vdW-DF3-opt1 gives a Pb-on-Ag substitution in Ag4Sc [I4/m, tetragonal] (dopant: Pb, 25%) (remark: doubtful: the average over energy may be far from the value at the Fermi level itself, and can even change the other way) a mean density of states in a window of roughly ±0.4 eV centred on EF of 0.439 states/eV per atom.
r2SCAN+rVV10 gives a Cl-on-Se substitution (site 1 of 5) in Se5TaTe3W3 [P3m1, trigonal] (site fraction 1/15) a mean density of states in a window of roughly ±0.4 eV centred on EF of 0.330 states/eV per atom.
SOGGA predicts that Cu2GeHgSe2Te2 [C2, monoclinic] has a mean density of states in a window of roughly ±0.4 eV centred on EF of 0.154 states/eV per atom.
PBEsol gives a Pt-on-Au substitution in Au2Sn3 [R-3c, rhombohedral] (site fraction 1/12) a mean density of states in a window of roughly ±0.4 eV centred on EF of 0.443 states/eV per atom.
PBEsol gives a neutral Pd vacancy (site 1 of 5) in PtPd12Bi3 [P4/mmm] (32-atom cell) a mean density of states in a window of roughly ±0.4 eV centred on EF of 0.768 states/eV per atom.
r2SCAN gives an I-on-Se substitution (site 1 of 2) in AsSe3Y4 [Cmmm, orthorhombic] (site fraction 1/12) a mean density of states in a window of roughly ±0.4 eV centred on EF of 0.413 states/eV per atom.
PBEsol gives a Co-on-Ni substitution in B20 nickel monosilicide [P2_13, cubic] (site fraction 1/16) (remark: doubtful: the average over energy may be far from the value at the Fermi level itself, and can even change the other way) a mean density of states in a window of roughly ±0.4 eV centred on EF of 0.349 states/eV per atom.
PBEsol gives Nb substituting for Zr in ZrMn4In [F-43m] (1 in 4) a mean density of states in a window of roughly ±0.4 eV centred on EF of 1.238 states/eV per atom, a spin polarization around the Fermi energy of 30.82 %, a total magnetic moment per cell of 9.709 μB and a largest atomic spin magnetic moment of 0.800 μB.
r2SCAN gives a Br-on-Te substitution (site 1 of 2) in GeP3Te4Y8 [R-3m, rhombohedral] (site fraction 1/8) a mean density of states in a window of roughly ±0.4 eV centred on EF of 0.338 states/eV per atom.
r2SCAN+SOC gives an As-on-P substitution (8-fold site) in La2P3Rh4Sc [P-4m2, tetragonal] (site fraction 1/12) a mean density of states in a window of roughly ±0.4 eV centred on EF of 0.547 states/eV per atom.
r2SCAN+SOC predicts that a Ga-on-Al substitution in AlBaSnZn2 [I4mm, tetragonal] (site fraction 1/5) has a mean density of states in a window of roughly ±0.4 eV centred on EF of 0.323 states/eV per atom.
r2SCAN gives CrV3 [P4/mmm, tetragonal] a mean density of states in a window of roughly ±0.4 eV centred on EF of 1.340 states/eV per atom.
r2SCAN predicts that CrNb2Pt9 [P4/mmm, tetragonal] has a mean density of states in a window of roughly ±0.4 eV centred on EF of 0.508 states/eV per atom, a spin polarization around the Fermi energy of 31.57 % and a largest atomic spin magnetic moment of 3.667 μB.
PBEsol+SOC gives CuSnO3 [Pmma] a mean density of states in a window of roughly ±0.4 eV centred on EF of 0.435 states/eV per atom, a largest atomic spin magnetic moment of 0.576 μB and a maximum on-site orbital magnetic moment (absolute value) of 0.064 μB.
r2SCAN predicts that niobium tin carbide (Nb2SnC) [Cmcm, orthorhombic] has a mean density of states in a window of roughly ±0.4 eV centred on EF of 0.460 states/eV per atom.
r2SCAN predicts that a Hg-on-Ag substitution in AgS2 [Fmmm, orthorhombic] (site fraction 1/10) has a mean density of states in a window of roughly ±0.4 eV centred on EF of 0.179 states/eV per atom.
r2SCAN+SOC predicts that FN5Y6 [C2/m, monoclinic] has a mean density of states in a window of roughly ±0.4 eV centred on EF of 0.204 states/eV per atom.
mBEEF predicts that a neutral missing Pd atom in Al5PdY [P4/mmm, tetragonal] (28-atom supercell) has a mean density of states in a window of roughly ±0.4 eV centred on EF of 0.303 states/eV per atom.
r2SCAN+D3(BJ) predicts that a Ga-on-Sn substitution in PtS2SnTe2 [P3m1, trigonal] (dopant: Ga, 25%) has a mean density of states in a window of roughly ±0.4 eV centred on EF of 0.197 states/eV per atom.
HSE06 predicts that a Ta-on-Co substitution in Heusler AlCo2Ti (dopant: Ta, 25%) has a mean density of states in a window of roughly ±0.4 eV centred on EF of 0.461 states/eV per atom, a spin polarization around the Fermi energy of 1.24 %, a total magnetic moment per cell of 4.475 μB and a largest atomic spin magnetic moment of 2.144 μB.
PBEsol predicts that CaFePRuSi [Imm2, orthorhombic] has a mean density of states in a window of roughly ±0.4 eV centred on EF of 0.660 states/eV per atom and an enthalpy of mixing ΔH_mix from the I4mm end members CaFe2SiP and CaRu2SiP of 27.51 meV atom⁻¹.
r2SCAN+rVV10 predicts that a neutral missing Nb atom (next to 6 Se) in NbS2Se2W [P3m1, trigonal] (48-atom supercell) has a mean density of states in a window of roughly ±0.4 eV centred on EF of 0.289 states/eV per atom.
r2SCAN+SOC predicts that a Zn-on-Ge substitution (next to 1 Ge, 2 Ir and 1 Rh) in Ca2Ge4IrRh [Amm2, orthorhombic] (site fraction 1/16) has a mean density of states in a window of roughly ±0.4 eV centred on EF of 0.386 states/eV per atom.
MS0 gives Se6TaTe2W3 [P3m1, trigonal] a mean density of states in a window of roughly ±0.4 eV centred on EF of 0.238 states/eV per atom.